NiPt5As (Pmmm, No. 47), substitutional Ga on the As site, 1 out of 4 by HSE06 (remark: doubtful: it includes the strain energy of another functional's geometry) → energy of substitution -1.02 eV
ZnIr4Ca2P3 (P-4m2, No. 115), neutral Zn on the P site (5-fold site), 30 atoms per supercell by r2SCAN+SOC → N(E) within ~0.4 eV of EF 0.339 states/eV per atom
Sr2Pd3CuZn4 (P-4m2), Au substituting for Zn (site 3 of 3), 12.5% Au by vdW-DF-cx → N(E) within ~0.4 eV of EF 0.377 states/eV per atom
ordered GeMgSeS0.5Te0.5 (Cm, No. 8) by B3LYP → median ħω of optical transitions 4.279 eV